Si(001)-2×1 with all other surface sites capped by H, band of the symmetric Si-H stretch of SiH2 bonded to Ge and Si (one mode per cell) at the reacting site after the step Si2H6(g) → Si2H5* + H* (at the two atoms of one dimer (bare Si and bare Ge)), 2.4 nm² surface cell by r2SCAN+rVV10 (remark: not checked against measurements; this method's intensities are noisy on Si and Ge, and weak ones by twofold or more; the product may have lower forms) → per-cell infrared absorption intensity for light polarized normal to the surface 1.8 km/mol
α-cristobalite SiO2(101) surface with 4.9 single silanol groups per nm², band of the symmetric N-C stretch of CH3 bonded to N (mixed with the rock of CH3 bonded to N; 2 modes per cell) at the reacting site before the step O-Hf(C5H5)(NMe2)2* → O-HfH(C5H5)(NMe2)* + MeN=CH2 (earlier: HfCp(NMe2)3 binds at O-H and loses NMe2 as HNMe2), 1.6 nm² surface cell by rev-vdW-DF2 (remark: not checked against measurements) → per-cell infrared absorption intensity for light polarized normal to the surface 21 km/mol